Simulation summary

Formula, Space group, System, Method, Remark, Result
FeGeAl, I4mm, -, MGGAC, -, density of states N(E) averaged over approximately E_F ± 0.2 eV 0.183 states/eV per atom; ⟨v_F⟩ 5.599 10⁵ m/s; spin polarization ratio near the Fermi energy 99.99 %; maximum site-projected spin moment 1.346 μB
cubic Al1 Fe1 Os1 Ti1, F-43m, +1.2% isotropic strain within the (001) plane, HSE06, -, density of states N(E) averaged over approximately E_F ± 0.2 eV 0.351 states/eV per atom; spin polarization ratio near the Fermi energy 6.70 %; maximum site-projected spin moment 3.093 μB
tetragonal Cd4 Sn1 Te5, I4/mmm, -, HSE06, -, density of states N(E) averaged over approximately E_F ± 0.2 eV 0.172 states/eV per atom
monoclinic C1 Co1 Re1 Si2 Y2, Cm, fixed Y2CoMnCSi2 cell, HLE17, -, density of states N(E) averaged over approximately E_F ± 0.2 eV 0.507 states/eV per atom
orthorhombic Ni5 Pt1 Ta1 Ti1, Pmm2, -, r2SCAN, -, density of states N(E) averaged over approximately E_F ± 0.2 eV 1.226 states/eV per atom; VRH shear modulus G 77.14 GPa; Hill-averaged Young's modulus 208.2 GPa; Poisson's ratio (Voigt–Reuss–Hill average) 0.349; longitudinal acoustic velocity (polycrystalline average) 5.271 km s⁻¹; transverse sound velocity v_t of the polycrystalline aggregate 2.535 km s⁻¹
rhombohedral Mo1 Nb2 V3, R-3m, -2% isotropic strain within the (0001) plane, r2SCAN+SOC, "doubtful: the average over energy may be far from the value at the Fermi level itself, and can even change the other way", density of states N(E) averaged over approximately E_F ± 0.2 eV 0.650 states/eV per atom
rhombohedral Ge1 Pb5 Sn4, R3m, -, LDA, -, density of states N(E) averaged over approximately E_F ± 0.2 eV 0.204 states/eV per atom
Ca2IrO4, I4/mmm, -, HSE06, doubtful: the cell isn't fully relaxed, density of states N(E) averaged over approximately E_F ± 0.2 eV 0.368 states/eV per atom; elastic stiffness coefficient c11 137.7 GPa; elastic stiffness coefficient c12 288.6 GPa; elastic stiffness coefficient c13 83.27 GPa; elastic stiffness coefficient c33 314.7 GPa; elastic stiffness coefficient c44 62.78 GPa
cubic Al1 Nb1 Rh2, Fm-3m, -, MS1, -, density of states N(E) averaged over approximately E_F ± 0.2 eV 1.230 states/eV per atom; ⟨v_F⟩ 2.190 10⁵ m/s
rhombohedral As2 Ga5 Sb3, R-3m, -, r2SCAN, -, density of states N(E) averaged over approximately E_F ± 0.2 eV 0.483 states/eV per atom
RbRuS2, C2/c, at 3 GPa, LDA, "doubtful: the average over energy may be far from the value at the Fermi level itself, and can even change the other way", density of states N(E) averaged over approximately E_F ± 0.2 eV 0.569 states/eV per atom
monoclinic C3 Si7, Cm, +1.6% isotropic strain within the (001) plane, GFN1-xTB (tight binding), -, density of states N(E) averaged over approximately E_F ± 0.2 eV 0.045 states/eV per atom; E(ε) − E(0) 5.816 meV/atom; average in-plane stress (tensile positive) 3.927 GPa